Computed values

crystal & theory & largest ratio of the squared effective piezoelectric coefficient e31,f to the absolute permittivity [GPa] & dh [pC/N] & largest shear component of the piezoelectric tensor dij [pC/N] & max. thickness-shear k² [%] \\
\hline
alpha-MnMoO₄ & a symmetry test for piezoelectricity & 0.0 & 0.0 & 0.0 & 0.0 \\